Simulation summary

Fe<sub>5</sub>Co<sub>3</sub>Pt<sub>8</sub> in Pm, No. 6 by SOGGA11 → near-Fermi-level density of states (DOS, window half-width ≈ 0.4 eV) 0.961 states/eV per atom, spin polarization near the Fermi level -42.35 %, largest on-site spin moment 2.940 μB
rhombohedral ZnB2CrO6 in R-3, V_Zn^×, 40-atom cell by DFT (PBEsol) → near-Fermi-level density of states (DOS, window half-width ≈ 0.4 eV) 0.282 states/eV per atom, spin polarization near the Fermi level 99.95 %, total spin magnetic moment of the cell 6 μB, largest on-site spin moment 1.787 μB
disilicon carbide in Cm, No. 8, B substitutional on C (B<sub>C</sub>) (site 1 of 4), on 1 of 12 sublattice sites by DFT-LDA → near-Fermi-level density of states (DOS, window half-width ≈ 0.4 eV) 0.108 states/eV per atom
Mn<sub>4</sub>CoPd<sub>2</sub>Ni in I4/mmm, No. 139 by BEEF-vdW → near-Fermi-level density of states (DOS, window half-width ≈ 0.4 eV) 0.489 states/eV per atom, spin polarization near the Fermi level -15.37 %, largest on-site spin moment 3.664 μB
Mg<sub>2</sub>Ta<sub>2</sub>Ir<sub>3</sub> in R-3m, No. 166, neutral vacant Ir site (Vac<sub>Ir</sub>) (14-fold site), supercell size: 28 atoms by r²SCAN+SOC → near-Fermi-level density of states (DOS, window half-width ≈ 0.4 eV) 0.420 states/eV per atom
rhodium metal, neutral Rh interstitial (Rh<sub>i</sub>), supercell size: 27 atoms by DFT (PBEsol) → near-Fermi-level density of states (DOS, window half-width ≈ 0.4 eV) 1.282 states/eV per atom
Ba<sub>2</sub>PtGa in R3m, No. 160, neutral vacant Pt site (Vac<sub>Pt</sub>), supercell size: 28 atoms by r2SCAN meta-GGA → near-Fermi-level density of states (DOS, window half-width ≈ 0.4 eV) 0.893 states/eV per atom
LaPd6Si4 in P-6m2 by BEEF-vdW → near-Fermi-level density of states (DOS, window half-width ≈ 0.4 eV) 0.458 states/eV per atom
LaRh2P2 in Cmme by r²SCAN+SOC → near-Fermi-level density of states (DOS, window half-width ≈ 0.4 eV) 0.497 states/eV per atom
CuInSn in P4/nmm, No. 129, neutral Cu antisite on the In site (Cu<sub>In</sub>), supercell size: 24 atoms by OFR2 → near-Fermi-level density of states (DOS, window half-width ≈ 0.4 eV) 0.384 states/eV per atom
Ti2C in I41/amd, Sn substituting for Ti, 1 in 16 by r2SCAN meta-GGA → near-Fermi-level density of states (DOS, window half-width ≈ 0.4 eV) 0.528 states/eV per atom
YIr<sub>4</sub>Ge<sub>6</sub> in I-42m, No. 121, neutral vacant Ge site (Vac<sub>Ge</sub>) (site 1 of 2), supercell size: 33 atoms by r2SCAN meta-GGA → near-Fermi-level density of states (DOS, window half-width ≈ 0.4 eV) 0.186 states/eV per atom